Computed values

## Rb₂BiSbO₄ in C2
MS0 results
effective mass of electrons: 1.01 m0

## Mg₂ZnCd₂O₅ in Imm2
hybrid DFT (HSE06) results
effective mass of electrons: 0.28 m0

## InGa₂TeSSe in Cm
DFT (LDA) results
effective mass of electrons: 0.22 m0

## MgLa₂SiO₆ in R3̄
SOGGA11 results
effective mass of electrons: 0.79 m0

## CuAuS₄Cl₂ in C2
rVV10 results
effective mass of electrons: 0.39 m0

## LaAuO₃ in P2₁/m
DFT (r2SCAN) results
remark: doubtful
effective mass of electrons: 2.10 m0

## Cd₂AsCl in I4̄2d
r²SCAN-L results
effective mass of electrons: 0.11 m0

## LaBiGa₂O₆ in Imm2
SCAN results
effective mass of electrons: 0.49 m0

## Rb₂InLuS₄ in P2/m
optPBE-vdW results
remark: doubtful
effective mass of electrons: 0.24 m0

## lithium hexafluorotitanate (Li₂TiF₆) in Fm3̄m
DFT (r2SCAN) results
remark: doubtful
effective mass of electrons: 6.49 m0

## LiBaSeH in P4/nmm
DFT (r2SCAN) results
effective mass of electrons: 0.41 m0

## K₆B₂Sb₃As in P1
DFT-PBEsol results
effective mass of electrons: 0.74 m0

## WMoO4 in R3m
DFT (LDA) results
effective mass of electrons: 0.61 m0

## SrMgCdAs₂O₈ in R3
r²SCAN+D3(BJ) results
effective mass of electrons: 0.36 m0

## ordered Sc₀.₈Ga₀.₂N in R3̄m
hybrid DFT (HSE06) results
effective mass of electrons: 0.34 m0

## CaThI₆ in C2/m
HSE06+D3(BJ) results
effective mass of electrons: 0.67 m0

## Au₃AlGa₂O₆ in C2/m
DFT (LDA) results
remark: doubtful: the gap is so narrow that the bands may be inverted
effective mass of electrons: 0.45 m0

## Ag₂Ga₂STe₃ in C2
WC results
effective mass of electrons: 0.07 m0

## BaBi2O4 in R-3m
vdW-DF3-opt1 results
effective mass of electrons: 0.66 m0

## Mg3Mn2HgSe6 in P3m1
r²SCAN+rVV10 results
remark: not the ground state
effective mass of electrons: 0.21 m0

## Rb₂AgIrCl₆ in P3̄m1
TASK results
remark: doubtful
effective mass of electrons: 1.95 m0

## LiAsSe₂ in R3m
DFT-PBEsol results
effective mass of electrons: 0.16 m0

## K₃Bi₃Te₂SSe₃ in Cm
DFT-PBEsol results
effective mass of electrons: 0.17 m0

## Tl₂MgSiS₄ in I4̄2m
r²SCAN+D3(BJ)-ATM+SOC results
effective mass of electrons: 0.30 m0